With hybrid DFT (HSE06), we obtain for hafnium substituting for bismuth in BiBO3 (bismuth orthoborate) (P21/c) (substitution level 1/8) a lattice parameter a of 6.620 Å, a unit-cell parameter b of 5.041 Å, a c lattice constant of 8.288 Å, a ⟨d⟩ from the doped site to its 6 NNs of 2.115 Å and a per-atom volume change ΔV/V0 of -2.277 %.
Calculations on Mg8ScPt6 (R-3) with DFT (r2SCAN) yield a lattice parameter a of 7.700 Å and a c lattice constant of 16.31 Å.
With DFT (r2SCAN), we obtain for Co substituting for Pt in NbPtSi (Pnma) (1 in 8) a lattice parameter a of 6.442 Å, a unit-cell parameter b of 3.790 Å, a c lattice constant of 7.341 Å, a ⟨d⟩ from the doped site to its 4 NNs of 2.342 Å and a per-atom volume change ΔV/V0 of -1.666 %.
With DFT (r2SCAN), we obtain for Y8P4Se3 (C2/m) a lattice parameter a of 11.35 Å, a unit-cell parameter b of 11.37 Å and a c lattice constant of 8.027 Å.
With DFT (r2SCAN), we obtain for Ag substituting for Mg in Mg2Al3B10 (P6/mmm) (25% Ag) a lattice parameter a of 3.022 Å, a c lattice constant of 17.00 Å, a ⟨d⟩ from the doped site to its 12 NNs of 2.815 Å and a per-atom volume change ΔV/V0 of 1.986 %.
Calculations on LaRhIn (P-62m) with DFT (r2SCAN) yield a lattice parameter a of 7.648 Å, a c lattice constant of 4.130 Å, a calculated density of 8.493 g/cm^3, a mean nearest-neighbour distance of 2.924 Å and a minimum atomic pair distance r_min of 2.785 Å. Experiment gives it a = 7.61, c = 4.129 Å (Fe2P type).
With r2SCAN+rVV10, we obtain for lead substituting for tin (site 3 of 5) in ordered Sn0.875Ge0.125O (P4mm) (substitution level 1/14) a lattice parameter a of 5.345 Å, a c lattice constant of 9.503 Å, a ⟨d⟩ from the doped site to its 4 NNs of 2.357 Å and a per-atom volume change ΔV/V0 of 1.281 %.
Calculations on NbFeCo4 (F-43m) with DFT (PBEsol) yield a lattice parameter a of 6.522 Å.
With DFT (r2SCAN), we obtain for lithium substituting for zinc (site 3 of 3) in Hg3Zn3S4Se2 (Pmm2) (substitution level 1/6) a lattice parameter a of 4.002 Å, a unit-cell parameter b of 4.043 Å, a c lattice constant of 17.51 Å, a ⟨d⟩ from the doped site to its 4 NNs of 2.417 Å and a per-atom volume change ΔV/V0 of -0.097 %.
With DFT (r2SCAN), we obtain for 8H-zinc sulfide (P63mc) a lattice parameter a of 3.809 Å and a c lattice constant of 24.91 Å. In experiments on it, a = 3.82, c = 24.96 Å (8H).
With DFT (PBEsol), we obtain for hafnium substituting for lanthanum in BaLaNO (R3m) (substitution level 1/7) a lattice parameter a of 3.709 Å, a c lattice constant of 18.79 Å, a ⟨d⟩ from the doped site to its 6 NNs of 2.318 Å and a per-atom volume change ΔV/V0 of -3.550 %.
With DFT (r2SCAN), we obtain for Cd3Ga2GeO8 (Cm) a lattice parameter a of 18.07 Å, a unit-cell parameter b of 3.218 Å and a c lattice constant of 5.887 Å.
Calculations on Mg3Y3RhAgCu (P3) with DFT (r2SCAN) yield a lattice parameter a of 7.593 Å and a c lattice constant of 3.938 Å.
With hybrid DFT (HSE06), we obtain for SrZrAs2O8 (C2/m) a lattice parameter a of 8.579 Å, a unit-cell parameter b of 5.596 Å and a c lattice constant of 7.624 Å.
Calculations on chromium substituting for tungsten in 2H-tungsten diselenide (substitution level 1/8) with r2SCAN+rVV10 yield a lattice parameter a of 3.291 Å, a c lattice constant of 13.11 Å, a ⟨d⟩ from the doped site to its 6 NNs of 2.457 Å and a per-atom volume change ΔV/V0 of -0.880 %.
With DFT (r2SCAN), we obtain for zirconium substituting for titanium (14-fold site) in Ti3MnRh2 (P4/mmm) (substitution level 1/12) a lattice parameter a of 3.069 Å, a c lattice constant of 9.154 Å, a ⟨d⟩ from the doped site to its 14 NNs of 2.855 Å and a per-atom volume change ΔV/V0 of 1.847 %.